Calculated properties

* N vacancy near the interface of SiO2 on the polar faces of Al0.25Ga0.75N, 3.9 Å into the Al0.25Ga0.75N from interface 1, the metal face, (0001), of Al0.25Ga0.75N against SiO2, total charge +2, reaction: H in the N vacancy → the vacancy + H on a nearby anion: HSE06 (remark: one path at one site in one model; not checked against measurements) forward barrier 2.11 eV
* near-interface Ge dangling bond backed by three O, GeO2 on Ge(001), 3.7 Å into the amorphous GeO2 from interface 2, total charge 0, reaction: Ge-Cl + H2O → Ge-OH + HCl: HISS (remark: one path at one site in one model; not checked against measurements) forward barrier 0.72 eV, reverse barrier 1.15 eV, reaction energy (final less initial state) -0.43 eV
* a Si dangling bond (backed by three O) near the interface of SiO2 on Si0.5Ge0.5(001) strained to Si, 3.6 Å into the amorphous SiO2 from interface 2, total charge 0, reaction: Si• + H2S → Si-SH + H: RPBE (remark: one path at one site in one model; an end point may not be fully relaxed; no saddle lies above both ends; not checked against measurements) forward barrier 0.31 eV, reverse barrier 0.00 eV
* O vacancy near the interface of SiO2 on both polar faces of 4H-SiC, 3.5 Å into the amorphous SiO2 from interface 1, the Si face, (0001), of 4H-SiC against SiO2, total charge 0, reaction: Si-Si + a free H atom → Si• + H-Si, or a bridge of H: r²SCAN+rVV10 (remark: one path at one site in one model; the start is hardly a minimum; the reactants have a lower arrangement; not checked against measurements) forward barrier 0.00 eV
* Al2O3/GaN(0001) interface with a nearby oxygen vacancy, 1.1 Å into the amorphous Al2O3 from interface 1, the Ga face, (0001), of GaN against Al2O3, total charge +2, reaction: H in the O vacancy + H on a nearby anion → the vacancy + H2: r2SCAN (remark: one path at one site in one model; not checked against measurements) forward barrier 0.55 eV, reverse barrier 0.37 eV, reaction energy (final less initial state) 0.18 eV
* dangling bond of Si3≡Si• type near the Si(001)/HfSiO4 interface, 0.5 Å into the Si from interface 2, the lower (001) face of Si against HfSiO4, total charge 0, reaction: Si-H → H in one of that atom's back bonds: RPBE (remark: one path at one site in one model; the same calculation in HSE06 missed its lab check) forward barrier 1.52 eV, reverse barrier 0.12 eV, reaction energy (final less initial state) 1.40 eV
* N dangling bond bonded to three Ga, close to the interface of SiO2 on polar GaN faces, 0.8 Å into the GaN from interface 2, the N face, (000-1), of GaN against SiO2, total charge 0, reaction: N-H + H′2 → N-H′ + HH′: HSE06 (remark: one path at one site in one model; not checked against measurements) forward barrier 2.26 eV, reverse barrier 2.26 eV, reaction energy (final less initial state) 0.00 eV
* silicon dangling bond with two O back-bonds and one Si back-bond near the SiO2/Si(110) interface, 1.4 Å into the amorphous SiO2 from interface 1, total charge 0, reaction: Si-F + H2O → Si-OH + HF: HISS (remark: one path at one site in one model; a route with other bond changes is lower; not checked against measurements) forward barrier 1.96 eV
* threefold-coordinated Si atom bonded to two Si and one O, close to the HfO2/Si(001) interface, 0.4 Å into the Si from interface 1, the upper (001) face of Si against HfO2, total charge -1, reaction: Si-H + H in a bond of the channel → bare Si + H2: HSE06 (remark: one path at one site in one model; the bonds that change differ from those named; this method missed its lab check) forward barrier 1.14 eV, reverse barrier 0.59 eV, reaction energy (final less initial state) 0.54 eV
* SiO2 on biaxially strained Si0.75Ge0.25(110) (in-plane lattice constant of Si), Si dangling bond (backed by three Si, a centre of the Pb family) near the interface, 0.9 Å into the Si0.75Ge0.25 from interface 1, total charge 0, reaction: Si-H + H′2 → Si-H′ + HH′: HSE06 (remark: one path at one site in one model; this method missed its lab check) forward barrier 2.63 eV, reverse barrier 2.62 eV, reaction energy (final less initial state) 0.01 eV
* regular oxygen atom near the interface of amorphous Al2O3 on SnO(001), 2.7 Å into the amorphous Al2O3 from interface 1, total charge +1, reaction: O-H → H on another O, sought towards the channel's middle: r²SCAN+rVV10 (remark: one path at one site in one model; not checked against measurements) forward barrier 0.73 eV, reverse barrier 2.12 eV, reaction energy (final less initial state) -1.39 eV
* threefold-coordinated Ga with a dangling bond, bonded to two As and one O, near the interface of Al2O3 on the cation-terminated In0.5Ga0.5As(001) surface, 0.5 Å into the In0.5Ga0.5As from interface 2, the lower cation-terminated (001) face of In0.5Ga0.5As against Al2O3, total charge -1, reaction: Ga-H → bare Ga + H in a nearby bond: HISS (remark: one path at one site in one model; the bonds that change differ from those named; not checked against measurements) forward barrier 1.53 eV, reverse barrier 0.49 eV, reaction energy (final less initial state) 1.04 eV
* missing O atom near the interface of noncrystalline SiO2 with the β-Ga2O3(-201) surface, 1.0 Å into the β-Ga2O3 from interface 1, total charge +2, reaction: H in the O vacancy + H on a nearby anion → the vacancy + H2: r2SCAN (remark: one path at one site in one model; not checked against measurements) forward barrier 1.37 eV, reverse barrier 1.29 eV, reaction energy (final less initial state) 0.07 eV